Simulation summary

* Ta2Te3Se [P-3m1]: HSEsol (remark: doubtful: it includes the strain energy of another functional's geometry) energy of mixing from TaSe2 and TaTe2 in the P-3m1 structure 5.342 meV/atom